{"compound": "unsupported 6-cation-layer Hf0.5Zr0.5O2 (100) slab cleaved from the antipolar Pbca phase", "system": "bare 1×2 slab, Hf and Zr on alternating cation planes, indices based on a 10.0 × 5.2 × 5.1 Å unit cell", "method": "r2SCAN+rVV10", "remark": "this method missed its lab check", "change from the bulk in the spacing between cation layers 1 and 2 (counted from the surface, mean of both faces) [%]": -2.2, "change from the bulk in the spacing between cation layers 2 and 3 (counted from the surface, mean of both faces) [%]": 0.2, "change from the bulk in the spacing between cation layers 3 and 4 (counted from the surface, mean of both faces) [%]": -0.3}